Crystal & System & Method & Remark & Result \\
\hline
clean Si$_{0.5}$Ge$_{0.5}$(100)-p(2×2) with buckled dimers & Cl atom (in Cl3Ti; bonded to Ti, and to Si of the surface; one of 2 alike) of reacted TiCl4 (split into Cl3Ti (on Ge and Si) and Cl (on Si)), at a coverage of 0.82/nm² & PBEsol ΔSCF on r²SCAN+rVV10 geometries & not checked against measurements; one random arrangement of the alloy; other products may be lower & Cl 2p3/2 core-level shift (CLS) from the line of Cl bound to Ti in gas-phase TiCl$_4$ -1.56 eV \\
HfO$_2$(001) (monoclinic, hydroxylated, bridging OH at 7.6 nm⁻²) & Cl atom (bonded to Cl) of intact adsorbed Cl2, at a coverage of 0.95/nm² & r²SCAN ΔSCF on r²SCAN+rVV10 geometries & not checked against measurements; less sure, as electrons probably drifted into a level that the hole pulls down & Cl 2p3/2 core-level shift (CLS) from Cl bonded to Cl in the free Cl$_2$ molecule -3.29 eV; Cl 2p3/2 binding-energy shift due to final-state effects (relative to Cl bonded to Cl in Cl$_2$ gas) -2.52 eV \\
(NH$_2$ + H)/AlN(10$\bar{1}$0) (one Al-NH$_2$ bond per top Al, one N-H bond per top N) & Cl atom (bonded to Si; accepting 2 H bonds from N; one of 2 alike) of intact adsorbed SiCl4, at a coverage of 1.08/nm² & r²SCAN ΔSCF on r²SCAN+rVV10 geometries & not checked against measurements & Cl 2p3/2 core-level shift (CLS) from the line of Cl bound to Si in gas-phase SiCl$_4$ -4.27 eV; initial-state term of ΔE$_B$(Cl 2p3/2) relative to Cl attached to Si in SiCl$_4$ gas -2.84 eV; final-state effect on the Cl 2p3/2 core-electron binding energy shift from Cl bonded to Si in gaseous SiCl$_4$ -1.43 eV \\
clean W(110) surface & Cl atom (bonded to Si; one of 2 alike) of intact adsorbed Si2Cl6, at a coverage of 0.88/nm² & r²SCAN ΔSCF on r²SCAN+rVV10 geometries & not checked against measurements; at best metastable, as a reacted form is lower; a charge-transfer final state, so the main line may lie higher & Cl 2p3/2 binding energy shift relative to Cl bonded to Si in gas-phase Si$_2$Cl$_6$ (work function of the adsorbate-free surface added) -0.88 eV; electronic relaxation part of the work-function-corrected chlorine 2p3/2 XPS shift vs. Cl attached to Si in Si$_2$Cl$_6$ vapour (Φ of the adsorbate-free surface added) -2.10 eV \\
bare Pt(111) & Cl atom (in Cl3Si; bonded to Si; one of 2 alike) of reacted SiHCl3 (split into Cl3Si (on Pt) and H (on Pt)), coverage 0.94 per nm² & RPBE ΔSCF on r²SCAN+rVV10 geometries & not checked against measurements; other products may be lower & Cl 2p3/2 binding energy shift relative to Cl bonded to Si in gas-phase SiHCl$_3$ (work function of the adsorbate-free surface added) -2.15 eV \\
clean Rh(111) surface & Cl atom (in Cl2Si; bonded to Si, and to Rh of the surface) of reacted SiHCl3 (split into Cl2Si (on Rh), H (on Rh) and Cl (on Rh)), at a coverage of 1.01/nm² & RPBE ΔSCF on r²SCAN+rVV10 geometries & not checked against measurements; other products may be lower & Cl 2p3/2 binding energy shift relative to Cl bonded to Si in gas-phase SiHCl$_3$ (work function of the adsorbate-free surface added) -2.73 eV \\
clean amorphous Al$_2$O$_3$ surface & Cl atom (bonded to Zr, and to Al of the surface; one of 2 alike) of intact adsorbed ZrCl4, at a coverage of 0.90/nm² & r²SCAN ΔSCF on r²SCAN+rVV10 geometries & not checked against measurements; one small patch, and a learned potential made the glass; at best metastable, as a reacted form is lower & Cl 2p3/2 core-level shift (CLS) from the line of Cl bound to Zr in gas-phase ZrCl$_4$ -0.62 eV; initial-state term of ΔE$_B$(Cl 2p3/2) relative to Cl attached to Zr in ZrCl$_4$ gas 0.15 eV; final-state effect on the Cl 2p3/2 core-electron binding energy shift from Cl bonded to Zr in gaseous ZrCl$_4$ -0.77 eV \\
TiSi$_2$(001) (Strukturbericht C54, clean surface) & Cl atom (bonded to Ti of the surface) of reacted TaCl5 (split into Cl4Ta (on Si and Ti) and Cl (on Ti)), at a coverage of 0.64/nm² & r²SCAN ΔSCF on r²SCAN+rVV10 geometries & not checked against measurements; the thin slab distorts; the surface is metastable, as it has a lower form; other products may be lower & ΔE$_B$(Cl 2p3/2) + Φ(adsorbate-free surface), relative to the average over 5 Cl bonded to Ta in gaseous TaCl$_5$ -4.15 eV; initial-state part of the Cl 2p3/2 shift (relative to Cl bonded to Ta in gaseous TaCl5, a mean over 5 such atoms, after adding the adsorbate-free surface's work function) -1.96 eV; final-state (screening) part of the Cl 2p3/2 shift (relative to Cl bonded to Ta in gaseous TaCl5, a mean over 5 such atoms, after adding the adsorbate-free surface's work function) -2.19 eV \\
clean Al(111) surface & Cl atom (bonded to Ta; Cl-Ta 2.43 Å) of intact adsorbed TaCl5, at a coverage of 0.91/nm² & r²SCAN ΔSCF on r²SCAN+rVV10 geometries & not checked against measurements & ΔE$_B$(Cl 2p3/2) + Φ(adsorbate-free surface), relative to the average over 5 Cl bonded to Ta in gaseous TaCl$_5$ -3.75 eV; initial-state part of the Cl 2p3/2 shift (relative to Cl bonded to Ta in gaseous TaCl5, a mean over 5 such atoms, after adding the adsorbate-free surface's work function) -1.27 eV; final-state (screening) part of the Cl 2p3/2 shift (relative to Cl bonded to Ta in gaseous TaCl5, a mean over 5 such atoms, after adding the adsorbate-free surface's work function) -2.48 eV \\
α-quartz SiO$_2$(10$\bar{1}$0) with 7.6 vicinal ≡Si-OH per nm² & Cl atom (bonded to Hf; 2.3 Å above the adsorbate-free surface's top heavy atom; one of 3 alike) of intact adsorbed HfCl4, at a coverage of 0.76/nm² & HSE06 ΔSCF on r²SCAN+rVV10 geometries & not checked against measurements & Cl 2p3/2 core-level shift (CLS) from the line of Cl bound to Hf in gas-phase HfCl$_4$ -1.18 eV \\
β-Si3N4(0001) with 6.0 NH2 and 6.0 NH per nm² & Cl atom (bonded to Ta) of intact adsorbed TaCl5, coverage 0.67 per nm² & PBEsol ΔSCF on r²SCAN+rVV10 geometries & not checked against measurements; a bond of the surface opens & ΔBE Cl 2p3/2 vs. gaseous TaCl$_5$ reference averaged over 5 Cl atoms bonded to Ta -4.47 eV \\
ZrO$_2$($\bar{1}$11) (monoclinic, hydroxylated, bridging OH at 4.5 nm⁻²) & Cl atom (bonded to Si, and to Zr of the surface; one of 2 alike) of intact adsorbed SiHCl3, at a coverage of 0.75/nm² & HSE06 ΔSCF on r²SCAN+rVV10 geometries & not checked against measurements; at best metastable, as a reacted form is lower; a bond of the surface opens & Cl 2p3/2 core-level shift (CLS) from the line of Cl bound to Si in gas-phase SiHCl$_3$ -3.33 eV \\
ZnO(10$\bar{1}$0) (wurtzite), hydroxylated, with 3.0 terminal OH/nm², 3.0 bridging OH/nm² and 3.0 H$_2$O/nm² & Cl atom (in ClH2Si; bonded to Si) of the adsorbed product of the step O-H* + SiH2Cl2 → O-SiH2Cl* + HCl, at a coverage of 0.75/nm² & HSE06 ΔSCF on r²SCAN+rVV10 geometries & not checked against measurements; the product may have lower forms & Cl 2p3/2 core-level shift (CLS) from the line of Cl bound to Si in gas-phase SiH$_2$Cl$_2$ -1.89 eV \\
clean (010) face of orthorhombic NiSi (Pnma, shortest axis b) & Cl atom (bonded to Si of the surface) of reacted WCl5 (split into Cl4W (on Ni and Si) and Cl (on Si)), at a coverage of 0.89/nm² & RPBE ΔSCF on r²SCAN+rVV10 geometries & not checked against measurements; the thin slab distorts; the surface is metastable, as it has a lower form; other products may be lower & Cl 2p3/2 binding energy shift relative to Cl bonded to H in gas-phase HCl (work function of the adsorbate-free surface added) -4.30 eV \\
bare Cu(111) & Cl atom (in Cl4Ta; bonded to Ta) of the adsorbed product of the step TaCl5 → TaCl4* + Cl*, coverage 1.14 per nm² & r²SCAN ΔSCF on r²SCAN+rVV10 geometries & not checked against measurements; the product may have lower forms & ΔE$_B$(Cl 2p3/2) + Φ(adsorbate-free surface), relative to the average over 5 Cl bonded to Ta in gaseous TaCl$_5$ -2.45 eV; initial-state part of the Cl 2p3/2 shift (relative to Cl bonded to Ta in gaseous TaCl5, a mean over 5 such atoms, after adding the adsorbate-free surface's work function) -0.31 eV; final-state (screening) part of the Cl 2p3/2 shift (relative to Cl bonded to Ta in gaseous TaCl5, a mean over 5 such atoms, after adding the adsorbate-free surface's work function) -2.14 eV \\
clean Ag(111) surface & Cl atom (in Cl4Mo; bonded to Mo, and to Ag of the surface; one of 3 alike) of the adsorbed product of the step MoCl5 → MoCl4* + Cl*, at a coverage of 0.87/nm² & r²SCAN ΔSCF on r²SCAN+rVV10 geometries & not checked against measurements; may be in another magnetic state; the product may have lower forms; may include a change of magnetic state & Cl 2p3/2 binding energy shift relative to Cl bonded to H in gas-phase HCl (work function of the adsorbate-free surface added) -6.50 eV; electronic relaxation part of the work-function-corrected chlorine 2p3/2 XPS shift vs. Cl attached to H in HCl vapour (Φ of the adsorbate-free surface added) -6.18 eV \\